DFT results

[PBEsol ΔSCF on r2SCAN+rVV10 geometries] bare W(110), surface W atom (bonded to 10 W; level with the surface's top heavy atom; one of 16 alike) (remark: its lab check passed, but had no case like this): core-level W 4f7/2 binding energy (from the Fermi level, calibrated to one measured line) = 31.18 eV, core-level W 4f7/2 binding-energy shift (relative to the substrate's own line) = -0.21 eV